formula & system & theory & remark & mean in-plane stress (tensile positive) [GPa] \\
\hline
Mg/Ti co-substituted wurtzite AlN with cation-site fractions of 16.7% Mg and 16.7% Ti & (0001) film, biaxial strain ε = +3%, one quasi-random cation arrangement in an Al$_{32}$Mg$_{8}$Ti$_{8}$N$_{48}$ cell & r²SCAN+rVV10 & - & 9.0 \\
tetragonal (P42/nmc) ZrO2 with uncompensated vacancies on 3.12% of the O sites & clamped to the polar phase's (111) plane at +2% biaxial strain, in its own lowest orientation, Zr32O62 cell & r²SCAN+rVV10 & - & 4.3 \\
t-ZrO$_{2}$ (P42/nmc) & lattice-matched to the polar phase's (101) plane under +3% biaxial strain, in its own preferred orientation by energy & r²SCAN+rVV10 & the tetragonal cell is distorted, and is tetragonal only on average & 4.2 \\